DFT results

cobalt (P63/mmc, hexagonal), decohesion at a (0001) layer of interstitial fluorine atoms, 4.78 F atoms/nm² (1 per 4 primitive surface cells), charge-neutral supercell, cleaved between atomic layers 1.98 Å apart by RPBE on rescaled PBEsol geometries (remark: not checked against measurements) → change in rigid work of separation per F atom relative to the pure crystal -3.95 eV, maximum traction under rigid separation (estimated at the PBEsol peak-traction opening) 8.40 GPa, relative change in cohesive strength vs. the pure crystal (estimated at the separation where the PBEsol traction peaks) -71.0 %